Computed values

RPBE run on Cu(111) with adsorbed CH3 and no other surface species or termination layer, coverage 1.14 per nm², intact finished: d_min(C_ads-Cu_surf) = 2.28 Å